Simulation summary

We ran LDA (VWN) on Mg2Y6Ga3Si [I4mm, tetragonal] and found that its DOS near EF (about ±0.4 eV) is 0.713 states/eV per atom. When ZrNbAl4 [P6/mmm, hexagonal] is calculated with DFT (PBEsol), the DOS near EF (about ±0.4 eV) is 0.728 states/eV per atom and the ω_max(Γ) of the simulation cell is 397.9 cm⁻¹. We ran MS2 on Ba3CaAg4Sn4 [C2, monoclinic] and found that its DOS near EF (about ±0.4 eV) is 0.362 states/eV per atom. We ran DFT (r2SCAN) on Pt3Pd3Ag3AlIn2 [Cmm2, orthorhombic] and found that its DOS near EF (about ±0.4 eV) is 0.278 states/eV per atom, its Voigt–Reuss–Hill shear modulus is 45.87 GPa, its isotropic Young's modulus in the Voigt–Reuss–Hill (VRH) scheme is 124.8 GPa, its Poisson's ratio νH in the Hill approximation is 0.360, its aggregate compressional wave velocity VP is 4.081 km s⁻¹ and its transverse sound velocity vt of the polycrystalline aggregate is 1.906 km s⁻¹. When CoNiGa2 [P4/mmm, tetragonal] is calculated with hybrid DFT (HSE06), the DOS near EF (about ±0.4 eV) is 0.173 states/eV per atom, the spin polarisation near the Fermi level is 21.79 % and the highest spin magnetic moment among all atomic sites is 1.583 Bohr magnetons. When Ca6MgCd3In2 [I4mm] (on the lattice of Ca6MgCd3Al2) is calculated with DFT (LDA), the DOS near EF (about ±0.4 eV) is 0.597 states/eV per atom. When MoFe2ScN [P4/mmm, tetragonal] is calculated with WC, the DOS near EF (about ±0.4 eV) is 0.847 states/eV per atom and the highest spin magnetic moment among all atomic sites is 1.982 Bohr magnetons. When Sc2Zr2FeRuCo2 [I4mm, tetragonal] is calculated with AM05, the DOS near EF (about ±0.4 eV) is 0.534 states/eV per atom and the mixing energy relative to ScZrRuCo and ScZrFeCo in the P4mm structure is 5.983 meV per atom. We ran HISS on V2CrW3Pt6 [C2/m, monoclinic] (remark: not the ground state) and found that its DOS near EF (about ±0.4 eV) is 0.363 states/eV per atom, its spin polarisation near the Fermi level is -3.63 % and its highest spin magnetic moment among all atomic sites is 3.560 Bohr magnetons. When MnP-type platinum monogermanide is calculated with hybrid DFT (HSE06), the DOS near EF (about ±0.4 eV) is 0.208 states/eV per atom. When CaCl2-type ruthenium dioxide is calculated with TM, the DOS near EF (about ±0.4 eV) is 0.644 states/eV per atom. When HfW2TiO8 [Cmmm, orthorhombic] is calculated with DFT (LDA), the DOS near EF (about ±0.4 eV) is 0.401 states/eV per atom. When HfGeSe4 [I41/a] (+2.4% uniaxial strain along [100], other dimensions held) is calculated with hybrid DFT (HSE06), the DOS near EF (about ±0.4 eV) is 0.142 states/eV per atom, the ΔE vs. the undeformed cell is 5.969 meV per atom and the stress along the uniaxial loading direction (positive for tension) is 3.438 GPa. When Ta3Nb2Mo [Cmmm] is calculated with DFT (PBEsol), the DOS near EF (about ±0.4 eV) is 1.151 states/eV per atom, the Voigt–Reuss–Hill shear modulus is 55.40 GPa, the isotropic Young's modulus in the Voigt–Reuss–Hill (VRH) scheme is 152.7 GPa, the ω_max(Γ) of the simulation cell is 218.2 cm⁻¹, the mixing energy relative to Nb5Mo and Ta5Mo in the Cmmm structure is -17.26 meV per atom and the Poisson's ratio νH in the Hill approximation is 0.378. We ran DFT (r2SCAN) on Pd8B3C [P422, tetragonal] and found that its DOS near EF (about ±0.4 eV) is 0.370 states/eV per atom. We ran LDA (VWN) on cobalt(II) telluride (CoTe) [P6_3/mmc, hexagonal] and found that its DOS near EF (about ±0.4 eV) is 0.906 states/eV per atom.